Compound & Space group & System & Method & Result \\
\hline
Pd₂GeBi & Cm & P = 2.5 GPa & DFT (PBE) & volume 19.0 Å³ per atom \\
ordered MoS₁.₅Se₀.₅ & P3m1 & shear strain of +2.4% between the [112̄0] and [0001] directions & PET-OMAD-S+D3(BJ) (machine-learned potential) & energy relative to the unstrained cell 0.742 meV/atom; shear stress 0.574 GPa \\
Al4P2AsSb & Pmm2 & at 1.5 GPa & DFT (PBEsol) & volume 22.6 Å³ per atom \\
CdZnSeTe & P3m1 & -0.8% uniaxial strain along [11-20] & HSE06@PBE & calculated smallest direct gap 1.529 eV \\